{"formula": "Pt₃Se₄S₂", "case": "ultrathin sheet", "xc": "PW91", "electron affinity [eV]": 4.48}
{"formula": "Bi2O2Se", "sg": "I4/mmm", "case": "(101) surface, 7.4 Å film", "xc": "HSE06@PBE", "electron affinity [eV]": 2.75}
{"formula": "(101̄0) 2H-SiC surface", "case": "hydrogen-terminated film, 10.7 Å thick", "xc": "PBE0@PBE", "electron affinity [eV]": 1.56}
{"formula": "SnCd₂O₄", "case": "(010) surface slab, ca. 10 Å thick, outermost cadmium exchanged for zinc", "xc": "HSE06 hybrid DFT", "electron affinity [eV]": 5.30}
{"formula": "PbO", "sg": "#31", "case": "ultrathin sheet, number of layers: 4", "xc": "r²SCAN+D3(BJ)", "electron affinity [eV]": 2.59}
{"formula": "(010) TlBS₃ surface", "sg": "#14", "case": "thickness t = 5.9 Å", "xc": "GGA-PBEsol", "electron affinity [eV]": 2.68}
{"formula": "(101̄0) wurtzite CdSe surface", "sg": "#186", "case": "thickness t = 7.5 Å", "experiment": "CdSe (P63mc): electron affinity 4.95 eV (approximate value)", "xc": "HSE06@PBE", "electron affinity [eV]": 4.11}
{"formula": "BiMnSbTe₄", "sg": "#160", "case": "ultrathin sheet, number of layers: 2", "xc": "HSE03", "electron affinity [eV]": 3.90}
{"formula": "(112̄0) CuLiClBr surface", "sg": "#156", "case": "thickness t = 15.5 Å", "xc": "HSE06 hybrid DFT", "electron affinity [eV]": 2.61}
{"formula": "GaN", "case": "(101̄0) surface slab, ca. 14 Å thick, outermost gallium exchanged for indium", "xc": "HSE06@PBE", "electron affinity [eV]": 3.98}
{"formula": "(101̄0) wurtzite LiCl surface", "case": "thickness t = 13.6 Å", "xc": "HSE06@PBE", "electron affinity [eV]": 1.49}
{"formula": "SnSiO4", "sg": "Pmn21", "case": "(100) surface, 9.0 Å film", "xc": "rev-vdW-DF2", "electron affinity [eV]": 6.30}
{"formula": "(110) GaSb surface", "case": "thickness t = 17.3 Å", "experiment": "electron affinity 4.06 eV (single crystal, (110) face, photoelectric threshold minus gap)", "xc": "GGA-PBEsol", "electron affinity [eV]": 4.10}
{"formula": "(112̄0) AlGaPSb surface", "sg": "#156", "case": "thickness t = 16.4 Å", "xc": "PBEsol+D3(BJ)", "electron affinity [eV]": 4.19}
{"formula": "SnGeO4", "case": "(100) film, about 10 Å thick ({110} on the underlying tetragonal axes)", "xc": "revTPSS", "electron affinity [eV]": 7.00}
{"formula": "(0001) ilmenite SnZnO₃ surface", "case": "thickness t = 4.8 Å", "xc": "GGA-PBE", "electron affinity [eV]": 4.33}